First-principles data

formula & symmetry & system & method & result \\
\hline
monoclinic Y$_{4}$GeBiSe$_{2}$ & #10 & neutral C at an interstitial site, relative to the pure elements, supercell of 32 atoms & r2SCAN+rVV10 & defect formation energy 2.27 eV \\
rhombohedral ordered In$_{1.5}$Al$_{0.5}$O$_{3}$ & #148 & Ga replacing Al (site 1 of 2), substitution level 1/4 & r²SCAN & length of lattice vector a 8.883 angstrom; c 10.52 angstrom; average distance from the impurity site to the 6 nearest atoms 1.980 angstrom; change in cell volume per atom 0.933 % \\